Computed values

Formula, System, Functional, Remark, Result
anatase TiO2 co-doped with 1 Al and 1 Sb on Ti sites per 8 formula units, "lowest-energy configuration in the search, zero-stress geometry, symmetry P-42m, a ≤ b along the parent anatase axes", r²SCAN+rVV10, this method missed its lab check, soft-mode frequency along the a axis 240 cm^-1; soft-mode frequency along the b axis 240 cm^-1; c-axis soft-mode frequency 385 cm^-1; a-axis soft-mode contribution normalized to the a-axis ionic dielectric constant 0.10; soft-mode dielectric strength normalised to the sum over all polar phonons (E ∥ b) 0.10; fractional soft-mode contribution to ε_ion along c 0.66
"polar orthorhombic (Pca21) Hf0.5Zr0.5O2 with Al on 3.12% of the cation sites, Y on 3.12% of the cation sites and compensating vacancies on 1.56% of the O sites", "stress-free, one quasi-random Hf15Zr15AlYO63 cell, uniform polarization reversal with oxygen crossing the cation planes, through Pbcm", LDA, the same calculation in r2SCAN+rVV10 missed its lab check; real films switch at far lower fields, "E_c,int from the path's maximum slope, forward direction 15.0 MV/cm; theoretical intrinsic coercivity from the steepest slope of the polarization-reversal path, backward 14.6 MV/cm"
hydrogenated amorphous silicon carbonitride (SiCN:H) with 21% H (modelled as Si46N32C26H28), "one NH3 molecule, at one cell's bottleneck, in a ring of 9 Si, 4 C and 5 N atoms, centred 1.39 Å from the nearest atom of the undisturbed glass, closest contact H to H 1.69 Å, at the transition state", r²SCAN+rVV10, "the glass is a bond-switching model; for the intact gas, which may also react with the glass", "maximum guest harmonic frequency in the frozen-host approximation 3640 cm^-1; ω_harm of the guest (2nd highest mode, fixed host) 3590 cm^-1; rigid-host harmonic frequency ω of guest mode 3 (in descending order of frequency) 3440 cm^-1; 4th highest harmonic vibrational wavenumber of the guest in the rigid glass 1630 cm^-1; 5th highest harmonic vibrational wavenumber of the guest in the rigid glass 1630 cm^-1; 6th highest harmonic vibrational wavenumber of the guest in the rigid glass 1120 cm^-1"
H-terminated Si(100)-(2×1) (one H per dimer atom), "Si atom (bonded to 3 H) of intact adsorbed SiH2, adsorption density 0.85 nm⁻²", HSE06 ΔSCF on r²SCAN+rVV10 geometries, "its lab check passed, but had no case like this; at best metastable, as a reacted form is lower", "Si 2p3/2 core ionization energy (relative to the vacuum level of the surface with no adsorbate, calibrated using one experimental peak) 104.25 eV; Si 2p3/2 chemical shift referenced to the substrate's own Si 2p3/2 line 0.34 eV"